First-principles data

Formula & System & Method & Remark & Result \\
\hline
vacuum-separated Hf$_{0.5}$Zr$_{0.5}$O$_2$ (001) slab containing 6 cation layers and constructed from the monoclinic structure (space group P21/c) & cations ordered in alternating Hf and Zr planes, 2 HF per surface, in-plane cell area 27 Å² & r²SCAN+rVV10 & not checked against measurements; sensitive to the arrangement of H & absolute electrostatic potential energy difference between the vacuum regions on either side of the slab 1.24 eV; change in ionization potential relative to the bare film (from the bulk VBM, averaged over both surfaces) -0.31 eV \\
vacuum-separated HfO$_2$ (100) slab containing 6 cation layers and constructed from the monoclinic structure (space group P21/c) & 2 substitutional (NH)_O per 27 Å² of each surface & HSE06 on r²SCAN+rVV10 geometries & not checked against measurements; sensitive to the arrangement of H & absolute electrostatic potential energy difference between the vacuum regions on either side of the slab 0.00 eV; change in ionization potential relative to the bare film (from the bulk VBM, averaged over both surfaces) -1.85 eV \\
slab model of the tetragonal ZrO$_2$ (001) surface (P42/nmc, free-standing, 6 cation layers) & indexed in a 3.6 × 3.6 × 5.2 Å basis, double-sided H$_2$O adsorption, 4 per side per 26 Å² cell & LDA on r²SCAN+rVV10 geometries & not checked against measurements; it may have no barrier to the lower form; some molecules are loosely bound and turn easily; sensitive to the arrangement of H; only metastable & absolute electrostatic potential energy difference between the vacuum regions on either side of the slab 0.02 eV \\